Within DFT (PBEsol), Nb₂TiMo (F-43m, no. 216) is found to have a DOS within ~0.2 eV of EF of 1.466 states/eV per atom, an avg. Fermi velocity vF of 4.522 10⁵ m/s, a polycrystalline shear modulus in the Voigt-Reuss-Hill approximation of 34.92 GPa, a Young's modulus (Voigt–Reuss–Hill average) of 98.58 GPa, an elastic stiffness c11 of 266.3 GPa and an elastic stiffness c12 of 145.6 GPa.
Within LDA (VWN), Pb₃Sn₂SeTe₄ (R-3m, no. 166) is found to have a calculated Eg of 0.28 eV.
Within DFT (PBEsol), AgCuAl2 (Cmme) (remark: without LO-TO splitting) is found to have an ω_max(Γ) of 316 cm⁻¹.
InGaAl₃P₅ (R3m, no. 160) was studied in DFT (PBEsol), where its harmonic mean of the directional hole effective masses equals 0.327 m0, its polycrystalline shear modulus in the Voigt-Reuss-Hill approximation equals 43.47 GPa, its Young's modulus (Voigt–Reuss–Hill average) equals 110.8 GPa, its elastic stiffness c11 equals 146.6 GPa and its elastic stiffness c12 equals 52.09 GPa.
Within r2SCAN+rVV10, InGeCrF6 (P3) (remark: doubtful) is found to have a calculated Eg of 2.60 eV.
stannite Cu₂CdSnS₄ (I-42m, no. 121) (+2.4% uniaxial strain along [001], other dimensions held) was studied in PET-OMAD-S (machine-learned potential), where its energy relative to the unstrained structure equals 3.202 meV/atom and its applied uniaxial stress (σ > 0 for tension) equals 2.038 GPa.
Within r2SCAN+D3(BJ), In₄SSe₃Te₂ (R3m, no. 160) (remark: without LO-TO splitting) is found to have an ω_max(Γ) of 247 cm⁻¹.
Rb₂AcYTe₄ (P2/m, no. 10) was studied in rMGGAC (remark: doubtful), where its conduction-band effective mass equals 0.54 m0.
Rb5K3S4 (Pm) was studied in DFT (PBEsol), where its atomic volume equals 32.5 Å³/atom.
Within B1WC, Bi₂O₂Se (I4/mmm, no. 139) (+3% biaxial strain in the (110) plane, other dimensions held) is found to have a calculated Eg of 1.08 eV.
Cs₄CdHgBr₂ (Amm2, no. 38) was studied in optB88-vdW, where its formation energy per atom equals -1.13 eV atom⁻¹.
Hf₃Al₂B₄ (R32, no. 155) (-1.6% uniaxial strain along [1-100]) was studied in HISS, where its atomic volume equals 12.2 Å³/atom.
Within MACE-MPA-0+D3(BJ) (machine-learned potential), Ag₂InAlO₄ (P-3m1, no. 164) is found to have a polycrystalline shear modulus in the Voigt-Reuss-Hill approximation of 46.67 GPa, a Young's modulus (Voigt–Reuss–Hill average) of 125.4 GPa, an elastic stiffness c11 of 198.8 GPa, an elastic stiffness c12 of 81.87 GPa, an elastic stiffness c13 of 72.87 GPa and an elastic stiffness c33 of 396.4 GPa.
BiSbNb2O8 (Cm) was studied in DFT-LDA, where its atomic volume equals 13.0 Å³/atom.
Sc₄HfCd (P4/mmm, no. 123) was studied in DFT (PBEsol) (remark: without LO-TO splitting), where its ω_max(Γ) equals 195 cm⁻¹.
Within r2SCAN+D3(BJ), Ge₂SnS₃Se₃ (P3m1, no. 156) is found to have a wavenumber of the lowest-lying optical phonon at the Brillouin zone centre (negative if imaginary) of 20.87 cm⁻¹.
Within DFT (PBEsol), CsLuO₂ (P6₃/mmc, no. 194) is found to have a conduction-band effective mass of 0.44 m0.
Tl₂ZrF₆ (P-3m1, no. 164) (at 5 GPa) was studied in HSE06+BSE, where its exciton binding energy (lowest direct state) equals 0.819 eV, its first bright exciton energy EX equals 5.255 eV and its n(589 nm) with excitonic effects equals 1.994.
ZrSn3S7Se (P3m1) was studied in r2SCAN+rVV10+SOC, where its formation energy per atom equals -0.89 eV atom⁻¹.
Within HSE06 hybrid DFT, HfTiVN₃ (Imm2, no. 44) (remark: doubtful: a missing or small moment may come from starting with too little spin, or none) is found to have a formation energy per atom of -1.51 eV atom⁻¹.
Within RS-DDH, CsOsF₆ (R-3m, no. 166) is found to have a max. atomic spin moment ms of 2.418 Bohr magnetons.
Cs₃TeO₄F (P-43m, no. 215) (+3% biaxial strain in the (111) plane) was studied in r2SCAN meta-GGA, where its static εr equals 8.0.
Li3AuCl4 (R3m) was studied in r2SCAN50+SOC, where its calculated Eg equals 5.87 eV.
Within MACE-MPA-0 (machine-learned potential), Na₂NiSnTe₄ (I-4, no. 82) is found to have a wavenumber of the lowest-lying optical phonon at the Brillouin zone centre (negative if imaginary) of -44.52 cm⁻¹.